First-principles data

We ran PBE on the CoSi₂–Si junction (type B, P fraction 1/3 in atomic layer 0, doping density N = 1.95 × 10²⁰ cm⁻³) and found that its electron barrier is 0.422 eV, its work of separation is 2.44 J/m², its Fermi level's depth in the slab's own bands is 0.00 eV and its log10 of the p-type contact resistivity is -8.83 Ω cm². We ran LDA on Ca on GaP(110) and found that its electron barrier is 1.42 eV, its log10 of the density of mid-gap states is 14.06 per eV and cm² and its work of separation is 3.23 J/m².